Within LAK on r2SCAN geometries, an O atom (bonded to 4 In at 2.08 to 2.22 Å) in amorphous 10:1:1 indium-gallium-zinc oxide (defect-free, quenched sample 5) (remark: such values missed their lab check; a learned potential made the glass) is found to have a quadrupole coupling C_Q of ¹⁷O of -1.60 MHz.
A vacancy of Si next to interstitial H in α-quartz SiO2 (P3221) (net spin 1 μB at charge 0 and 0 μB at charge -1, in a metastable form at charge -1) was studied in HSE06, where its mass-weighted displacement ΔQ between the charge states (0/-1) equals 3.82 amu^½ Å and its largest displacement of an atom between the charge states (0/-1) equals 0.47 Å.
Within rev-vdW-DF2, SiH3* on Si-terminated tetragonal WSi2(112) with Br* preadsorbed at 6.4 nm⁻² (1.24 nm² cell) (remark: the surface itself rearranges; the layer has a lower arrangement that the search missed) is found to have a shortest bond from adsorbate Si to surface W of 2.55 Å, a shortest bond from adsorbate Si to surface Si of 2.70 Å, a shortest bond from adsorbate H to surface Si of 1.67 Å and a longest Si-H bond length within the adsorbate of 1.68 Å.
Within LAK on r2SCAN geometries, an O atom (bonded to 1 In, 1 Ga and 1 Zn; to 2 In, 1 Ga and 1 Zn without the defect; 3.84 Å from the defect) at interstitial H (charge +1; as a hydroxyl; nearest metals In at 2.6 Å, Zn at 2.7 Å, In at 2.8 Å, In at 2.8 Å and Ga at 2.9 Å) in amorphous 5:1:6 indium-gallium-zinc oxide (remark: such values missed their lab check; a learned potential made the glass) is found to have a quadrupole coupling C_Q of ¹⁷O of 3.67 MHz.
A Zn atom (bonded to 4 O; 2.56 Å from the defect) at interstitial H (charge +1; as a hydroxyl; nearest metals Zn at 2.5 Å, Zn at 2.6 Å, In at 2.8 Å, In at 2.8 Å and In at 3.2 Å) in amorphous 2:1:2 indium-gallium-zinc oxide was studied in r²SCAN (remark: not checked against measurements; a learned potential made the glass; includes a lasting rearrangement of the glass; without the cell's charged background, about 0.2 eV higher per unit of positive charge; with the core hole its sign may differ), where its initial-state Zn 1s binding-energy shift (relative to its element's mean in the defect-free film) equals 0.16 eV and its initial-state Zn 1s binding-energy shift (relative to the same atom without the defect) equals 0.31 eV.
Within r2SCAN+rVV10, a single Cu adatom on Au(111) under 1.5% of biaxial tension is found to have a distance to the nearest Au atom (at the easiest hop's saddle) of 2.43 Å, a height above the clean surface's outermost atom (at the easiest hop's saddle) of 1.67 Å, a Bader charge (at the easiest hop's saddle) of 0.31 e and a magnitude of its Hirshfeld spin moment (at the easiest hop's saddle) of 0.00 μB.
Gallium-site indium neighboring gallium-site manganese (InGa–MnGa) in alpha-GaN (charge +1, spin 3/2, about C1 symmetry, nucleus: In with 4 N at 2.09 to 2.16 Å, part of the defect, 3.21 Å from the atom with the most spin) was studied in r2SCAN on HSE06 geometries, where its quadrupole coupling eQVzz/h of ¹¹⁵In equals 112 MHz and its net spin on the atom (in its Voronoi cell) equals 0.007 electrons.
an O vacancy with added 2 H near the interface of HfO2/SiO2 on Si(001) (0.1 Å into the amorphous SiO2 from interface 1, the upper (001) face of Si against SiO2) was studied in TASK (remark: one site in one model; shallow levels aren't counted), where its stable charge across the gap of Si equals 0.00 e.
Within DD-r2SCAN + one-dimensional multiphonon theory with HSE06 coupling, titanium-site technetium (TcTi) in rutile O2Ti (net spin 1 μB at charge +2 and 2 μB at charge +1) (remark: depends on the cell's size; from an extrapolated curve; other routes probably dominate; such values missed their lab check badly, and real capture can be far faster) is found to have a direct multiphonon capture cross-section at 300 K (electron capture at charge +2) of 4.2e-23 cm².
Within r2SCAN with semicore states, a Zn atom (bonded to 4 O at 1.94 to 2.02 Å) in amorphous 1:1:4 indium-gallium-zinc oxide (defect-free, quenched sample 5) (remark: such values missed their lab check; a learned potential made the glass) is found to have a quadrupole coupling C_Q of ⁶⁷Zn of -10.9 MHz.
Oxygen-site fluorine neighboring hafnium-site scandium (FO–ScHf) in monoclinic HfO2 (P21/c) (charge -1, spin 1/2, on the O site with 3 Hf at a mean 2.08 Å, about C1 symmetry, nucleus: Sc with 6 O at 2.05 to 2.31 Å and 1 F at 2.19 Å, part of the defect, 4.21 Å from the atom with the most spin) was studied in PBEsol on HSE06 geometries, where its net spin on the atom (in its Voronoi cell) equals 0.002 electrons.
Within harmonic transition-state theory on r2SCAN+rVV10//rev-vdW-DF2, the reaction CH3NC(CH3)NCH* → CH3NC(CH3)NC* + H* on Co(0001) (remark: the same calculation in rev-vdW-DF2 missed its lab check on barriers) is found to have a log10 of the forward rate constant in s⁻¹ (200 °C) of -0.3, a log10 of the forward rate constant in s⁻¹ (300 °C) of 1.9, a log10 of the forward rate constant in s⁻¹ (400 °C) of 3.4 and a log10 of the backward rate constant in s⁻¹ (300 °C, per site at unit coverages) of 0.1.
Aluminum-site calcium neighboring oxygen-site nitrogen (CaAl–NO) in alpha-Al2O3 (R-3c) (charge -1, spin 1/2, about C1 symmetry, nucleus: Ca with 5 O at 2.07 to 2.29 Å and 1 N at 2.31 Å, part of the defect, 2.31 Å from the atom with the most spin) was studied in DD-PBE0 on HSE06 geometries (remark: the isotropic part lacks core polarization), where its isotropic ⁴³Ca hyperfine coupling a equals -17.4 MHz and its axial ⁴³Ca hyperfine coupling b (A∥ = a + 2b) equals -4.39 MHz.
The etch step *OH + *OH → *O + H2O(g) (H2O forming from OH and a neighbouring OH; once the site has reacted with 2 HCl) on RuO2(110) at zero adsorbate coverage (1.18 nm² cell) was studied in r2SCAN+rVV10 (remark: r2SCAN+rVV10's magnetism here may be an artefact), where its Bader charge of the reacting H atom at the transition state equals 0.62 e.
Within PBE0-D3(BJ)//ωB97X-D3(BJ), IrCl3 + N2O → IrOCl3 + N2 (O transfer, gas phase) (remark: the same calculation in ωB97M-V missed its lab check on transition metals' reaction enthalpies; strong spin-orbit coupling is left out) is found to have a reaction enthalpy at 298 K of -164.4 kJ/mol.
The reaction In(CH3COO)3* → In vacancy + In(CH3COO)3(g) at a top In atom (originally bonded to 3 O and 3 F) on fluorinated bixbyite In2O3(111) with 3.4 F/nm² (1.78 nm² cell) was studied in RPBE//r2SCAN+rVV10 (remark: not checked against measurements; a state may be metastable), where its desorption energy of the etch product equals 1.33 eV.
The etch step ClF3(g) → Cl (on 1 Zr) + 3 F (each on 1 Zr) (ClF3 breaking its Cl-F bond) on bare ZrN(100) (1.36 nm² cell) was studied in r2SCAN+rVV10 (remark: not checked against measurements), where its reaction energy (from the separated reactants to the product) equals -16.43 eV.
Within harmonic transition-state theory on optB88-vdW//rev-vdW-DF2, the reaction Si2H6* → 2 SiH3* on Ru/Si-terminated CsCl-type RuSi(110) precovered with 3.1 PF3 per nm² (0.97 nm² cell) (remark: the same calculation in rev-vdW-DF2 missed its lab check on clean surfaces' barriers; the barrier may be too low, as DFT didn't follow the whole path) is found to have a log10 of the backward rate constant in s⁻¹ (300 °C, per site at unit coverages) of 0.9 and a log10 of the reaction probability per collision from the gas (300 °C, if the layer doesn't block it) of 0.0.
An O atom (bonded to 3 In and 1 Zn; 3.55 Å from the defect) at an O vacancy (charge +2; the missing O was bonded to 2 In and 1 Zn; nearest metals In at 2.4 Å, Zn at 2.6 Å, In at 2.8 Å, In at 3.0 Å and In at 3.1 Å) in amorphous In-Zn oxide (In:Zn = 2:1) was studied in LAK on r2SCAN geometries (remark: such values missed their lab check; a learned potential made the glass; the sign means little, as η is near 1), where its quadrupole coupling C_Q of ¹⁷O equals -3.15 MHz.
Within TASK, an O vacancy near the interface of orthorhombic Hf0.5Zr0.5O2(100) on amorphous SiO2 (1.8 Å into the orthorhombic Hf0.5Zr0.5O2 from interface 2) (remark: one site in one model; shallow levels aren't counted) is found to have a stable charge with the Fermi level at the VBM of orthorhombic Hf0.5Zr0.5O2 of 2 e and a stable charge with the Fermi level at the CBM of orthorhombic Hf0.5Zr0.5O2 of -2 e.
polar orthorhombic (Pca21) HfO2 with Ba on 6.25% of the cation sites and compensating vacancies on 3.12% of the O sites ((111) film at +2% biaxial strain, one quasi-random Hf30Ba2O62 cell) was studied in LDA (remark: not checked against measurements), where its mean static permittivity (at fixed strain) equals 28.0, its static permittivity normal to the film (at fixed strain) equals 25.7, its mean optical permittivity equals 5.09, its static permittivity along the long axis a (at fixed strain) equals 22.0, its static permittivity along b (at fixed strain) equals 26.8 and its static permittivity along the polar axis c (at fixed strain) equals 35.2.
Within PBEsol on HSE06 geometries, Mn on Si's site in 3C-SiC (F-43m) (3C polytype, charge -1, spin 2, about Cs symmetry, nucleus: Mn with 4 C at 2.01 to 2.02 Å, part of the defect and with the most spin) is found to have a net spin on the atom (in its Voronoi cell) of 3.041 electrons.
An O atom (in CH2O; bonded to C, and to 2 Pt of the surface) of the adsorbed product of the step OMe* → H2C=O* + H* (earlier: OMe is adsorbed alone) on bare Pt(111) (coverage 0.94 per nm²) was studied in r2SCAN ΔSCF on r2SCAN+rVV10 geometries (remark: not checked against measurements; the program warned about the relaxation's electronic state; the product may have lower forms), where its core-level O 1s binding-energy shift (relative to O bonded to H and C in gaseous MeOH, after adding the adsorbate-free surface's work function) equals -3.07 eV, its initial-state part of the O 1s shift (relative to O bonded to H and C in gaseous MeOH, after adding the adsorbate-free surface's work function) equals 2.49 eV and its final-state (screening) part of the O 1s shift (relative to O bonded to H and C in gaseous MeOH, after adding the adsorbate-free surface's work function) equals -5.56 eV.
Aluminum-site arsenic (AsAl) in AlGaSb2 (P-4m2) (an ordered alloy) was studied in DD-RSH-CAM (remark: a charge may not be stable; spin-orbit coupling matters here, and is left out), where its transition level above valence band (+2/+1) equals 0.23 eV and its transition level below conduction band (+2/+1) equals 0.93 eV.
A Zn atom (bonded to 5 O; to 4 O without the defect; 3.76 Å from the defect) at an O vacancy (charge +2; the missing O was bonded to 2 In and 2 Zn; nearest metals Zn at 1.8 Å, In at 2.6 Å, Zn at 2.6 Å, In at 2.7 Å and In at 3.4 Å) in amorphous 2:1:3 indium-gallium-zinc oxide was studied in LAK on r2SCAN geometries (remark: such values missed their lab check; a learned potential made the glass; includes a lasting rearrangement of the glass), where its quadrupole coupling C_Q of ⁶⁷Zn equals -13.3 MHz.
a free-standing (10-10) film of 4 cation layers cut from hexagonal (P-3m1) La2O3 (indexed on a 3.9 × 3.9 × 6.1 Å cell, 2×1 cell, with 2 HF taken up on each face per 48 Å² cell) was studied in HSE06 on r2SCAN+rVV10 geometries (remark: this method missed its lab check; sensitive to the arrangement of H; the k-mesh can miss a band edge), where its ionisation energy (from the bulk band edge, mean of both faces) equals 6.66 eV.
Within r2SCAN+rVV10, adatom–rest-atom Si(111)(2×2) dosed from the pristine state to 0.7 adsorbed HCl per nm² (1.53 nm² cell) (remark: a rebuilt layer, which a real surface needn't reach; this method missed its lab check on level shifts) is found to have a shift of the vacuum level from the unmodified surface (against the potential deep in the slab) of 0.05 eV.
Cadmium-site copper (CuCd) in zinc blende CdTe (F-43m) (net spin 1 μB at charge 0 and 0 μB at charge -1) was studied in HSE06 (remark: such barriers missed their lab check, and real ones can be far lower), where its classical capture barrier from the configuration-coordinate curves (electron capture at charge 0) equals 1.80 eV.
Within r²SCAN, interstitial H near the interface of amorphous SiO2 on β-Ga2O3(-201) (5.2 Å into the β-Ga2O3 from interface 2, bonded to 1 O at charge +1, bonded to 2 Ga at charge -1) (remark: one site in one model; shallow levels aren't counted) is found to have a stable charge with the Fermi level at the VBM of β-Ga2O3 of 1 e and a stable charge with the Fermi level at the CBM of β-Ga2O3 of -1 e.
Within ωB97M-V/SMD//B3LYP-D4, the aqueous cleavage of the Ta-O bond of TaO(OH)2-OTaO(OH)2 (a cluster model of Ta2O5) by F⁻ (2 further explicit waters, etchant at 1 mol/L, a path on which the metal first binds the new group) (remark: this method missed its lab check; the change with temperature is unreliable; rough, as its top isn't a saddle; the metal has fewer neighbors than in many solids, so may react far more easily than its film; the metal may hold too few waters; ωB97M-V's barriers on metals are below measured ones; forms with a further bridge, which can be much lower, were left out) is found to have a Gibbs energy barrier at 80 °C (largest rise from the reactants or any minimum reached first) of 43.2 kJ/mol and a log10 of the Eyring rate per bond in s⁻¹ (80 °C, 1 mol/L of etchant) of 6.5.
One Ne atom in amorphous Ta2O5 (at one cell's lowest site, centred 2.38 Å from the nearest atom of the undisturbed glass, closest contact Ne to O 2.49 Å) was studied in PBE0-D3(BJ) on r2SCAN+rVV10 geometries (remark: not checked against measurements; a learned potential made the glass), where its solution energy (from the free gas, negative if bound) equals 0.15 eV.
Within HSE06, zirconium-site aluminum neighboring hafnium-site tungsten (AlZr–WHf) in HfO4Zr (Pc) (polar orthorhombic phase, Hf and Zr in alternate (001) planes, charge -2, spin 3/2, about C1 symmetry, nucleus: Zr with 7 O at 2.05 to 2.24 Å, 3.42 Å from the atom with the most spin) (remark: not checked against measurements) is found to have a quadrupole coupling eQVzz/h of ⁹¹Zr of 17.0 MHz and a field-gradient asymmetry η of 0.80.